First-principles data

TaSiC2 in P3m1 | DFT-r2SCAN | unit-cell edge length a 3.210 Å | lattice parameter c 5.521 Å
argutite (germania) | DFT-PBEsol | unit-cell edge length a 4.425 Å | lattice parameter c 2.887 Å [experimental value: a = 4.39, c = 2.86 Å (rutile)]
monoclinic NiCu₃ in C2/m, (010) surface plane, 3.8 Å slab | DFT-PBEsol | surface formation energy 2.11 J/m^2
monoclinic Ga₄P₃As in Cm | DFT-r2SCAN | static ε_r 11.9
BaAg2TiS4 in I222 | DFT-r2SCAN | formation energy -1.29 eV per atom
cubic Mg₃MnO₄ in Pm3̄m, Cu_Mn, substitution level 1/4 | DFT (LDA) | calculated HOMO-LUMO gap 0.000 eV
orthorhombic PbGeSSe in Pmn2₁, (100) surface plane, 8.0 Å slab | MS2 | E_vac − E_CBM 3.71 eV
trigonal BaSr₂Ti₃O₉ in P3̄m1, Sc_Ti (site 2 of 2), substitution level 1/6 | DFT-PBE (remark: doubtful: it includes the strain energy of another functional's geometry) | energy of substitution 1.12 eV
tetragonal aluminum antimonide (AlSb) in I4̄m2, (100) surface plane, 10.9 Å slab | PW91 (remark: doubtful: it includes the strain energy of another functional's geometry) | surface formation energy 0.37 J/m^2
cubic copper(I) oxide (Cu₂O) in Pn3̄m | DFT (LDA) | formation energy -0.51 eV per atom [experimental value: formation enthalpy = -170.7 kJ/mol (cuprite, 298.15 K)]
hexagonal Ni₃Zn₂O₈ in P6₃mc, Znᵢ×, supercell size: 26 atoms, reference: pure elements | DFT-PBE | formation energy E_f -1.74 eV
orthorhombic Ba₂Sr₂MoRuO₈ in Amm2, Vac_O× (site 2 of 5), supercell size: 28 atoms, reference: pure elements | DFT-r2SCAN (remark: doubtful: it includes the strain energy of another functional's geometry) | formation energy E_f 5.44 eV
tetragonal TeSe in P4/mmm, (110) surface plane, 14.3 Å slab | DFT-PBEsol | E_vac − E_F 4.69 eV
fluorite-type nickel disilicide, Vac_Si×, supercell of 24 atoms | DFT-PBE | avg. 1NN radial relaxation around the defect (+ outward, − inward) 0.046 Å | max. displacement of host atoms 0.059 Å
tetragonal magnesium ferrite (MgFe₂O₄) in I4₁/amd | LAK | maximum spin magnetic moment on a single atom 4.145 Bohr magnetons [experimental value: MgFe2O4 (spinel, Fd-3m): ordered moment = 2.48 μB (for Fe, Fe3+ on octahedral B site, 14 mol% Mg on A sites, neutron diffraction)]
PbSnSeTe in R3m, (11-20) surface, 6.7 Å film | DFT (LDA) (remark: doubtful: it includes the strain energy of another functional's geometry) | surface formation energy 0.57 J/m^2
cubic Al₃GaP₄ in P4̄3m | LDA (VWN) | calculated energy gap 1.49 eV
orthorhombic platinum silicide, Nᵢ×, supercell of 32 atoms | DFT-r2SCAN | average DOS within approximately ±0.4 eV of the Fermi level 0.199 states/eV per atom
monoclinic SnSi₅C₆ in Cm, Vac_C× (site 5 of 6), supercell of 24 atoms | DFT-PBE | avg. 1NN radial relaxation around the defect (+ outward, − inward) 0.022 Å | max. displacement of host atoms 0.158 Å
cubic magnesium fluoride (MgF₂) in Pa3̄ | PBE0@PBE | calculated minimum direct band gap 9.748 eV [experimental value: MgF2 (P42/mnm): band gap = 12.2 eV]
orthorhombic Mg₅ZnO₆ in Amm2, Vac_Zn×, supercell of 48 atoms | DFT-PBEsol (remark: doubtful: the moment doesn't fit the electron count, so bands are partly filled on this k-mesh) | net magnetic moment of the simulation cell (spin only) 1.093 Bohr magnetons | maximum spin magnetic moment on a single atom 0.152 Bohr magnetons
rhombohedral Ag₂BrI in R3m, (112̄0) surface plane, 8.9 Å slab | RPBE+D3 | IP 5.76 eV
4H-Ag in P63/mmc, (0001) surface, 7.0 Å film | revPBE (remark: doubtful) | average DOS within approximately ±0.2 eV of the Fermi level 0.302 states/eV per atom
trigonal MgHgZnTe₃ in P3m1 | DFT-r2SCAN | bulk elastic modulus 42 GPa